First-principles data

We ran r2SCAN+D3(BJ) on a substitutional Sc impurity at the Ti site in a sheet of titanium dichloride (sublattice concentration 1/12) and found that its workfunction is 4.46 eV.
We ran HSE06+D3(BJ) on a neutral Ta vacancy (4-fold site) in TaMoS3Te (Pm) (24-atom cell, from the pure elements) (remark: doubtful: it includes the strain energy of another functional's geometry) and found that its formation energy is 4.27 eV.
When monoclinic InSiS<sub>3</sub> (C2/m, #12) is calculated with LDA (remark: doubtful: it includes the strain energy of another functional's geometry), the formation energy from the elements is -0.64 eV per atom.
We ran r²SCAN on the (100) facet of tetragonal Zr<sub>2</sub>PtSi<sub>2</sub> (zirconium platinum silicide) (P4/mbm, #127) (12.7 Å thin film) and found that its mean NN distance is 2.553 Å, its height difference between the highest and lowest nuclei in the film is 11.59 Å and its minimum interatomic distance is 2.367 Å.
When the (100) surface of Sc5SbSe5 (C2/m) (5.8 Å film) is calculated with GGA-PBEsol, the surface formation energy is 1.45 J/m2.
We ran BEEF-vdW on the (0001) facet of rhombohedral FeCo<sub>4</sub> intermetallic (R-3m, #166) (12.0 Å thin film) (remark: doubtful: it includes the strain energy of another functional's geometry) and found that its surface formation energy is 2.55 J/m2.
We ran LDA on O substituting for N in La6In2N (Fm-3m) (1 in 4) and found that its average DOS within approximately ±0.4 eV of the Fermi level is 0.992 states/eV per atom.
When monoclinic Ca<sub>6</sub>Ge<sub>2</sub>O (P2<sub>1</sub>/c, #14) is calculated with HSE, the calculated largest spacing between adjacent energy levels near the Fermi level is 0.859 eV and the calculated highest occupied to lowest unoccupied eigenvalue gap is 0.859 eV.